YBO3 (space group Pm-3m) | PBEsol | average electron effective mass: 0.51 m₀